Computed values

BaTl4As2 in Cmmm | r2SCAN+rVV10, from the optical spectrum | free-carrier plasma frequency ωp: 4.35 eV
Li2ZnSb in F-43m | r2SCAN+rVV10, from the optical spectrum | free-carrier plasma frequency ωp: 5.61 eV
LuGaH in Cmcm | r2SCAN+rVV10, from the optical spectrum | free-carrier plasma frequency ωp: 5.25 eV
Pd2IrTe6 in P-31m | r2SCAN+rVV10, from the optical spectrum | free-carrier plasma frequency ωp: 4.47 eV
Ca4In2N in I4_1/amd | r2SCAN+rVV10, from the optical spectrum | free-carrier plasma frequency ωp: 2.60 eV
RbSrBi2O6 in Fm-3m, wavelength: 633, thickness: 10 | PBE, from the optical spectrum | free-carrier plasma frequency ωp: 3.70 eV
ThNiSi in I4_1md | r2SCAN+rVV10, from the optical spectrum | free-carrier plasma frequency ωp: 2.99 eV
Cu5SnSb3 in Imm2 | r2SCAN+rVV10, from the optical spectrum | free-carrier plasma frequency ωp: 5.87 eV
Nb2NS2 in P-3m1 | r2SCAN+rVV10, from the optical spectrum | free-carrier plasma frequency ωp: 3.82 eV
ScPtGa in Pnma | r2SCAN, from the optical spectrum | free-carrier plasma frequency ωp: 4.69 eV
Nb5N7 in Immm | r2SCAN, from the optical spectrum | free-carrier plasma frequency ωp: 4.12 eV
BaZrSe2 in P4/mmm | r2SCAN, from the optical spectrum | free-carrier plasma frequency ωp: 1.91 eV
Ca2MgTl3 in P4/mmm, wavelength: 250, thickness: 10 | PBE, from the optical spectrum | free-carrier plasma frequency ωp: 6.24 eV
Na3Pt4B2 in Amm2, wavelength: 633, thickness: 10 | PBEsol, from the optical spectrum | free-carrier plasma frequency ωp: 2.95 eV
CaMgCd4 in F-43m | r2SCAN, from the optical spectrum | free-carrier plasma frequency ωp: 5.80 eV
WCrCo2B2 in Pmn2_1, wavelength: 450, thickness: 10 | PBEsol, from the optical spectrum | free-carrier plasma frequency ωp: 1.76 eV